* cubic BaTiO3 (Pm-3m), -4.5% biaxial strain in the (110) plane: HSE computed bandgap energy 2.94 eV [lab value: unstrained BaTiO3 (Pm-3m): band gap = 3.41 eV (thermal gap from high-temperature equilibrium conductivity (above 600 C), conductivity minimum vs PO2)]
* Co4GdMg (F-43m, #216): PET-OMat-S (machine-learned potential) (remark: not the ground state) aggregate compressional wave velocity V_P 4.316 km/s, v_t (polycrystal) 2.033 km/s, Debye temperature derived from elastic moduli 279.6 K